First-principles data

Calculations on Fe2Ni4MgHgN2 in I4/mmm, no. 139 with r2SCAN yield a net spin moment of 0.55 μB/atom.
With HSE06, we obtain for MnPt5 in Cmmm, no. 65 (+2% biaxial strain in the (010) plane) a net spin moment of 1.02 μB/atom.